According to r²SCAN+rVV10, La4BiO4Br in Cmmm has a calculated E_gap of 2.00 eV. At the r²SCAN+D4 level, W2TeSeS2 in Pm shows a density ρ of 8.58 g/cm3 and a decomposition energy ΔEd (compound minus competing phases) of 46 meV/atom. According to r²SCAN, LiNiPd2 in Fm-3m has a total magnetic moment per atom of 0.35 μB per atom. According to GGA-PBE, Cs3Au3As2 in R-3m has a V/N of 35.5 A^3/atom.